the gas-phase ion-pair formation e⁻ + TiF4(CO) → TiF4⁻ + CO⁺ + e⁻
functional: B2GP-PLYP-D3(BJ)//ωB97X-D3(BJ)
remark: not checked against measurements
thermochemical threshold energy at 0 K: 12.55 eV

Cu(111) (clean surface), tetrakis(dimethylamido)hafnium adsorbed on a full inhibitor layer of 2,2,6,6-tetramethyl-3,5-heptanedione (enol) (bound by Hthd → C11H19O2* + ½ H2; 1.3 per nm²), surface cell area 1.48 nm²
functional: transition-state theory on optB88-vdW//r2SCAN+rVV10
remark: not checked against measurements; the inhibitors move aside, over an unknown barrier; with estimated vibrations
Arrhenius activation energy of molecular desorption (250 °C): 1.18 eV
log10 of the rate constant of molecular desorption in s⁻¹ (150 °C): 5.0
log10 of the rate constant of molecular desorption in s⁻¹ (250 °C): 7.7
log10 of the rate constant of molecular desorption in s⁻¹ (350 °C): 9.5

gas-phase reaction Fe(CO)4(PMe3) → Fe(CO)4 + PMe3
functional: r2SCAN-D4//PBE0-D3(BJ)
remark: this method missed its lab check; a ground state's spin is unsure
bond dissociation enthalpy at 298 K: 226.4 kJ/mol

[Bi(H2O)8]³⁺(aq) + NH2OH(aq) ⇌ [Bi(NH2OH)(H2O)7]³⁺(aq) + H2O, ligand, in any protonation state: hydroxylamine
functional: ωB97M-V/SMD//B3LYP-D4 with 12 explicit outer waters plus a DLPNO-CCSD(T) correction found without them
remark: the same calculation in ωB97M-V/SMD missed its lab check; the method's mean absolute error on like measurements is 2.3 log units
log10 of the binding constant at 25 °C: 6.2